Computed values

At the r2SCAN+U level, BaNiO2 [Cmcm, no. 63] shows a shear modulus of elasticity of 31 GPa and an elastic modulus of 83 GPa. At the derived from DFT (r2SCAN) level, HgCd2Te3 [Cc] shows an E<sub>g</sub> (r2SCAN starting point of G0W0) of 0.64 eV. At the HSE06 level, Sr3Ga2O6 [I4/mmm] shows a HSE06 bulk modulus of 124 GPa, a shear modulus (HSE06) of 59 GPa and an elastic modulus E at the HSE06 level of 153 GPa. According to GW (G₀W₀@r2SCAN), Ba<sub>8</sub>Sb<sub>4</sub>O<sub>17</sub> [Cm] has a computed electronic band gap of 3.74 eV. At the r2SCAN level, the (001) face of Hf<sub>2</sub>Zn<sub>3</sub> intermetallic [Cmcm] shows a surface energy σ of 1.84 J/m^2. At the r2SCANh level, InBa<sub>2</sub>SbO<sub>6</sub> [Fm-3m] shows a heat of formation of -2.42 eV per atom. According to r2SCAN, Rh<sub>2</sub>Al<sub>5</sub> intermetallic [P6<sub>3</sub>/mmc] has a magnetization M of 0.00 μB per atom. At the r2SCAN+DMFT at 600 K level, the cesium manganese sulfide Cs<sub>2</sub>MnS<sub>2</sub> [Ibam] shows a smaller of the magnetic-ion shares of the valence and conduction band edge states in DMFT, taken as 0 when no gap exists or a wide band sets it of 23 %.